Simulation summary

Formula, Space group, Method, Result
tetragonal Co6HfSc4Ta, I4/mmm, r²SCAN+rVV10, density of states within about 0.4 eV of the Fermi level 0.389 states/eV per atom; spin polarisation near the Fermi level 53.78 %; largest spin moment on one atom 1.217 μB
tetragonal Ag2BaGaZn, I4mm, HSE, density of states within about 0.4 eV of the Fermi level 0.434 states/eV per atom; highest zone-centre vibration of the computed cell 159.0 cm⁻¹; energy of mixing from BaZn3Ga and BaAg3Ga in the I4mm structure -3.400 meV/atom
hexagonal As2Ca3P, P-62m, DFT-LDA, density of states within about 0.4 eV of the Fermi level 0.132 states/eV per atom
NbNi2, Cmcm, GGA-PBEsol, density of states within about 0.4 eV of the Fermi level 0.679 states/eV per atom
SrMgAg2Al2, C2/m, r²SCAN, density of states within about 0.4 eV of the Fermi level 0.367 states/eV per atom; highest zone-centre vibration of the computed cell 288.1 cm⁻¹
trigonal As3Bi3GaIn5, P3m1, DFT-LDA, density of states within about 0.4 eV of the Fermi level 0.141 states/eV per atom
AuSeO3, P21/m, AM05, density of states within about 0.4 eV of the Fermi level 0.365 states/eV per atom
tetragonal Ag4O3, I41/amd, r²SCAN, density of states within about 0.4 eV of the Fermi level 0.415 states/eV per atom